First-principles data

When V_P× in NbP (I4₁md, tetragonal) (calculated in a cell of 36 atoms) is calculated with RPBE (remark: doubtful), the theoretical HOMO-LUMO gap is 0.000 eV.

When a neutral S interstitial in Mo2S3Se (P3m1) (24-atom cell) is calculated with PBE+D3(BJ), the theoretical HOMO-LUMO gap is 0.000 eV.

When V_As× in KHgAs (P6₃/mmc, hexagonal) (calculated in a cell of 24 atoms) is calculated with r2SCAN meta-GGA (remark: doubtful: the moment doesn't fit the electron count, so bands are partly filled on this k-mesh), the theoretical HOMO-LUMO gap is 0.000 eV.

When Si_N (site 2 of 4) in YSc₄GaN₆ (P2/m, monoclinic) (site fraction 1/12) is calculated with DFT-LDA, the theoretical HOMO-LUMO gap is 0.000 eV.

We ran DFT (PBEsol) on Si_In (site 2 of 4) in InGaN₂ (P3m1, trigonal) (with 25% silicon) and found that its theoretical HOMO-LUMO gap is 0.000 eV.

We ran DFT-LDA on As_Se (next to 3 In) in InGaSeTe (P3m1, trigonal) (site fraction 1/8) (remark: doubtful: the moment doesn't fit the electron count, so bands are partly filled on this k-mesh) and found that its theoretical HOMO-LUMO gap is 0.000 eV.

When V_P× (site 1 of 2) in In₃P₂As (P3m1, trigonal) (calculated in a cell of 24 atoms) is calculated with HSE06 hybrid DFT, the theoretical HOMO-LUMO gap is 0.000 eV.

When a neutral N interstitial in Ge3Si3N8 (P-6) (28-atom cell) is calculated with HSE06 hybrid DFT, the theoretical HOMO-LUMO gap is 2.452 eV, the total spin moment ms of the cell is 1 μ_B and the maximum site-projected spin moment is 0.365 μ_B.

When W₃MoO₁₂ (P4mm, tetragonal) is calculated with revPBE, the theoretical HOMO-LUMO gap is 0.181 eV.

When Nb_Sn (site 2 of 2) in HgZn₂Sn₃P₆ (P4̄m2, tetragonal) (site fraction 1/6) is calculated with r2SCAN meta-GGA (remark: doubtful: the moment doesn't fit the electron count, so bands are partly filled on this k-mesh), the theoretical HOMO-LUMO gap is 0.000 eV.

When Hfᵢ× in Hf₂SSe₃ (P3m1, trigonal) (calculated in a cell of 24 atoms) is calculated with DFT (PBE), the theoretical HOMO-LUMO gap is 0.000 eV.

When Siᵢ× in GeSi₃ (P2₁/m, monoclinic) (calculated in a cell of 32 atoms) is calculated with DFT-LDA, the theoretical HOMO-LUMO gap is 0.000 eV.

When InGa₃Te₂Se₂ (P3m1, trigonal) is calculated with DFT-LDA, the theoretical HOMO-LUMO gap is 0.077 eV.

We ran HSE06 hybrid DFT on a neutral Mo vacancy in 2H-MoS2 (P63/mmc) (24-atom cell) (remark: doubtful: the moment doesn't fit the electron count, so bands are partly filled on this k-mesh) and found that its theoretical HOMO-LUMO gap is 0.000 eV, its total spin moment ms of the cell is 1.5 μ_B and its maximum site-projected spin moment is 0.187 μ_B.

When Si_Sn× in SnSi₃Ge₄ (Amm2, orthorhombic) (-2% biaxial strain in the (001) plane, 32-atom supercell) is calculated with DFT (PBEsol), the theoretical HOMO-LUMO gap is 0.000 eV.

When Ge_Sb (site 2 of 3) in InGa₅As₃Sb₃ (P3m1, trigonal) (site fraction 1/9) is calculated with DFT-LDA, the theoretical HOMO-LUMO gap is 0.000 eV.

We ran HSE06@PBE on Ag_Cd in MgCdZn₂O₄ (Amm2, orthorhombic) (site fraction 1/4) and found that its theoretical HOMO-LUMO gap is 1.270 eV, its total spin moment ms of the cell is 1 μ_B and its maximum site-projected spin moment is 0.296 μ_B.

We ran r2SCAN meta-GGA on WMoS2Te2 (P3m1) and found that its theoretical HOMO-LUMO gap is 0.000 eV.

When SnSiGe2 (P-4m2) is calculated with DFT-LDA, the theoretical HOMO-LUMO gap is 0.030 eV.

We ran MS2 on As_S (next to 3 Ti) in SnTiS₄ (P3̄m1, trigonal) (with 25% arsenic) and found that its theoretical HOMO-LUMO gap is 0.000 eV.

When perovskite BaSnO₃ is calculated with PBE+D3(BJ), the theoretical HOMO-LUMO gap is 0.147 eV.

We ran HSEsol on S_Ag× in AgCuS (Cmcm, orthorhombic) (calculated in a cell of 24 atoms) and found that its theoretical HOMO-LUMO gap is 0.000 eV.

We ran vdW-DF-C09 on Bi_Se in CdI2-type HfSe₂ (site fraction 1/18) and found that its theoretical HOMO-LUMO gap is 0.000 eV.

We ran PW91 on MoSTe (P3̄m1, trigonal) and found that its theoretical HOMO-LUMO gap is 0.000 eV.

We ran DFT (PBE) on As_Si (site 8 of 9) in GeSi₉ (R3m, rhombohedral) (with 2.78% arsenic) and found that its theoretical HOMO-LUMO gap is 0.000 eV and its theoretical largest gap near EF is 0.262 eV.

We ran HSE06 hybrid DFT on Br substituting for Se (site 3 of 4) in W2SSe2Te (P3m1) (25% Br) and found that its theoretical HOMO-LUMO gap is 0.000 eV.

When a neutral Te-on-Ge antisite (site 4 of 4) in Ge4STe3 (Pm) (32-atom cell) is calculated with DFT (PBE), the theoretical HOMO-LUMO gap is 0.000 eV.

When Sn_Sb in CuAu-ordered Ga₂AsSb (with 12.5% tin) is calculated with DFT (PBE) (remark: doubtful: the cell isn't fully relaxed), the theoretical HOMO-LUMO gap is 0.000 eV.

When Cd₄ZnSe₄Te (Cm, monoclinic) is calculated with DFT-LDA, the theoretical HOMO-LUMO gap is 0.000 eV.

We ran r2SCAN meta-GGA on Sb_Ge in Sn₂GeSi (P4̄m2, tetragonal) (with 12.5% antimony) and found that its theoretical HOMO-LUMO gap is 0.000 eV.

When Sb_Te in Cd₂SeTe (P3m1, trigonal) (site fraction 1/9) is calculated with DFT (PBE), the theoretical HOMO-LUMO gap is 0.000 eV.

We ran r²SCAN+D3(BJ)-ATM+SOC on P_S in MoSSe (P6̄m2, hexagonal) (with 25% phosphorus) and found that its theoretical HOMO-LUMO gap is 0.000 eV.